Compound, Space group, Case, Functional, Result, experiment
YZrRh, Pnma, spin-orbit: if heavy, r2SCAN, "minimum over directions of the phonon-limited resistivity ρ at room temperature (r2SCAN, with SOC correction if any) 56.26 μΩ·cm; ρ_max/ρ_min over directions (r2SCAN, SOC-corrected where applicable) 2.21; electrical resistivity due to phonon scattering at 77 K in the Ziman approximation, using r2SCAN with any correction for spin-orbit interaction 16.52 μΩ·cm; temperature coefficient of the phonon-limited resistivity at room temperature (r2SCAN, with any spin-orbit correction) 0.350 % per K; electron transport relaxation time τ_tr at room temperature (Drude model, r2SCAN, incl. any SOC correction) 8.6 fs; plasma frequency (r2SCAN, with any SOC correction) 2.55 eV", -
TaCoN2, "R-3m, no. 166", -, r2SCAN, atomic volume 10 A^3/atom, -
TiZr2O6, "Pbcn, no. 60", -, G0W0 with spin-orbit coupling, calculated E_gap 5.3 eV, -
W4Te2Se3S3, R3m, -, r²SCAN+rVV10, atomic volume 21 A^3/atom, -
PtNiMg2Ca8, "Imm2, no. 44", "wavelength: 633, thickness: 10", r2SCAN, b* 7; chroma C* 7; solar absorptance α_s (flat surface) 30 %; visible light transmittance of a film 10 nm thick 47 %; hyperbolic bandwidth 0.00 eV; polarised reflectance contrast ΔR at 633 nm 1 points, -
V2Mn5Co2Al3, P-3m1, -, r2SCAN, atomic volume 13 A^3/atom, -
Nb2TiC3, "I4/mmm, no. 139", -, r2SCAN, bulk modulus B_0 296 GPa, -
NbBa3O6, "P1, no. 1", start: r²SCAN, G0W0 from r²SCAN, QP gap E_g from r2SCAN-based G0W0 2.57 eV; spin-conserving E_g^dir (G0W0/r²SCAN) 2.59 eV; CBM exchange splitting ΔE_ex (G₀W₀/r²SCAN) 2.72 eV; valence band edge spin splitting (G0W0 on r2SCAN) 0.11 eV, -
AgSc3N (110) surface, "Pm-3m, no. 221", -, r2SCAN, surface energy 1.6 J/m2, -
CrGaF6, "P312, no. 149", temperature: 300, "Boltzmann equation in PET-OMat, on a structure that the potential relaxed and DFT didn't", "average lattice thermal conductivity at room temperature from the Boltzmann transport equation with a machine-learned potential 11.33 W m⁻¹ K⁻¹; lattice thermal conductivity along the most conductive direction at room temperature from the Boltzmann transport equation with a machine-learned potential 14.88 W m⁻¹ K⁻¹; smallest principal value of the MLIP-based BTE lattice thermal conductivity tensor at room temperature 9.56 W m⁻¹ K⁻¹; lattice thermal conductivity anisotropy ratio κ_max/κ_min at room temperature (BTE, machine-learned potential) 1.56; isotopically pure mean κ_L at room temperature (MLIP, BTE) 11.37 W m⁻¹ K⁻¹; average phonon broadening relative to mode frequency at room temperature from the BTE with a machine-learning force field 1.55 %", -
tetragonal yttrium dicarbide, "I4/mmm, no. 139", -, "r²SCAN, quasi-harmonic to first order", average linear CTE at room temperature (r2SCAN) 10.1 ppm/K; r²SCAN mean coefficient of linear thermal expansion (CLTE) between 300 and 1000 K 11.4 ppm/K; r2SCAN Grüneisen parameter γ at room temperature 1.51; (∂P/∂T)_V at room temperature (r2SCAN) 3.36 MPa/K, linear thermal expansion coefficient = 11.1 10⁻⁶/K (298 K)
La2Ga3AlN6, P1, -, PBEsol, electronic contribution to the dielectric constant 6.74; min. optical phonon freq. (Γ point) 90 cm-1; maximum zone-center phonon frequency with LO-TO splitting 739 cm-1; mean infrared-active phonon frequency 194 cm-1, -
AlFe5Si4, "P4/mmm, no. 123", -, r2SCAN, "square root of the Fermi-surface average of v_F² 5.83 10⁵ m/s; unscreened plasma frequency along a 4.38 eV; ω_p,b 4.38 eV; Drude plasma frequency for E ∥ c 3.20 eV", -
ZnSi5As2, P-4m2, temperature: 300, r2SCAN, c-axis κ_lat at room temperature from first-principles Boltzmann transport (r²SCAN) 14.64 W m⁻¹ K⁻¹; r2SCAN isotope effect P = (κ_pure − κ_nat)/κ_nat on the lattice thermal conductivity at room temperature 4.0 %, -
CrSi2O5, "Pnma, no. 62", -, r2SCAN, formation energy -2.7 eV atom⁻¹, -
AlGaNb2Ti4H2 (122) surface, "Amm2, no. 38", -, PBEsol, surface energy 1.9 J/m2, -